Calculated properties

## a free-standing (111) film of 6 cation layers cut from monoclinic (P21/c) Hf0.5Zr0.5O2, Hf and Zr in alternate planes, bare, doped with 1 Ge for Hf per 49 Å² cell, dopants in the middle layers
r2SCAN on r2SCAN+rVV10 geometries results
remark: not checked against measurements
Ge solution energy with rutile GeO₂ as reactant and monoclinic HfO₂ as product: 1.102 eV per Ge
magnitude of the dopant-induced change in the vacuum potential step across the slab: 0.21 eV

## t-ZrO₂ (101) slab in vacuum (P42/nmc, 6 cation layers), indexed on a 3.6 × 3.6 × 5.2 Å cell, with 2 H2O taken up on each face, doped with 1 Ge for Zr per 45 Å² cell, dopants in the second cation layer
one-shot HSE06 on r2SCAN+rVV10 orbitals and geometries results
remark: not checked against measurements
Ge solution energy with rutile GeO₂ as reactant and monoclinic ZrO₂ as product: -0.029 eV per Ge